Calculated properties

Experiment gives BaZrO3 (Pm-3m) a smallest direct gap of 5.3 eV (cubic perovskite, Gamma-Gamma). cubic BaZrO3 [Pm-3m] was studied in PBE0@PBE, where its theoretical direct gap E_g,dir equals 5.994 eV.

A sheet of TiHfS2Se2 was studied in SCAN, where its E_vac − E_VBM equals 6.63 eV.